Computed values

Y₄GaTe₂S [No. 10] was studied in r2SCAN+rVV10, where its bulk modulus equals 69 GPa. BiCrAsO6 [C2] was studied in r2SCAN+U, where its bulk modulus equals 157 GPa. Within r2SCAN, MnIr₄ [No. 87] is found to have a bulk modulus of 298 GPa. Within r2SCAN+rVV10, Cs₂CuNbSe₄ [No. 70] is found to have a bulk modulus of 20 GPa. TiPd₅Ge [No. 123] was studied in r2SCAN, where its bulk modulus equals 178 GPa. Within r2SCAN+U, TaV₂O₆ [No. 1] is found to have a bulk modulus of 157 GPa. Sr₂InIrO₆ double perovskite was studied in r2SCAN, where its bulk modulus equals 158 GPa. Within r2SCAN, TaReSi [No. 189] is found to have a bulk modulus of 276 GPa.